DFT results

When an Al substitutional on Ge (AlGe) in Cs₂GeF₂Cl₄ (#139) (1 in 4) is calculated with hybrid DFT (HSE06), the computed largest gap near EF is 4.271 eV, the computed occupied-unoccupied gap is 0.045 eV and the maximum spin magnetic moment on a single atom is 0.193 μB.
When the (1 0 0) surface plane of magnesium tantalum nitride Mg₂TaN₃ (#36) (5.1 Å film) is calculated with hybrid DFT (HSE06), the ⟨dNN⟩ is 1.943 Å, the film thickness (nucleus to nucleus) is 3.109 Å and the minimum interatomic distance is 1.889 Å.
When ordered In₀.₈Ga₀.₂P₀.₂As₀.₈(0 1 0) (#8) (4.2 Å film) is calculated with hybrid DFT (HSE06), the ionisation energy is 5.59 eV.
When In₃NP₂ (#36) is calculated with DFT-PBEsol, the mean atomic volume is 21.6 Å3/atom.
When intermetallic Nb₄W₃Mo₂(101̄0) (#164) (7.8 Å film) is calculated with hybrid DFT (HSE06) (remark: doubtful: it includes the strain energy of another functional's geometry), the surface energy σ is 3.36 J/m2.
We ran r²SCAN+D3(BJ)-ATM+SOC on ScCu5Ga6Si (P1) (far pair) (remark: doubtful: it includes the strain energy of another functional's geometry) and found that its defect–defect interaction energy (negative if attractive) is -0.047 eV.
We ran DFT-PBEsol on the (11-20) surface of CsPbTlCl6 (P312) (3.6 Å film) and found that its computed energy gap is 2.38 eV.
We ran hybrid DFT (HSE06) on ordered Sn₀.₇₅Ge₀.₇₅Si₀.₅C (#1) (remark: doubtful: it includes the strain energy of another functional's geometry) and found that its formation energy from the elements is 0.60 eV per atom.
We ran DFT (r2SCAN) on V₄SbSe₈(0 0 1) (#216) (15.3 Å film) and found that its surface energy σ is 0.15 J/m2.
We ran AM05 on intermetallic Ta₆W₅Ru(0 0 1) (#71) (20.3 Å film) (remark: doubtful: it includes the strain energy of another functional's geometry) and found that its surface energy σ is 3.49 J/m2.
When intermetallic W₂Mo₈AlNi (#2) is calculated with DFT (r2SCAN), the incompressibility is 251 GPa.
When intermetallic Ti₄Mo₃(101̄1) (#166) (11.3 Å film) is calculated with EAM (force field), the surface energy σ is 1.89 J/m2.
When HfZrCSi(1 1 0) (#123) (12.5 Å film) is calculated with hybrid DFT (HSE06), the average DOS within approximately ±0.2 eV of the Fermi level is 0.161 states/eV per atom.
We ran SevenNet-l3i5 (machine-learned potential) on a B substitutional on Ge (BGe) in Ag₂GeS₃ (#36) (1 in 6) and found that its substitutional energy is 0.57 eV.
When TaWCo4 (P-3m1) is calculated with SevenNet-l3i5 (machine-learned potential) (remark: without LO-TO splitting), the highest Γ-point phonon frequency is 367 cm-1.
We ran DFT (r2SCAN) on Ag₂ZnGeTe₄ (#121) and found that its lattice constant a is 6.149 Å and its lattice constant c is 12.96 Å.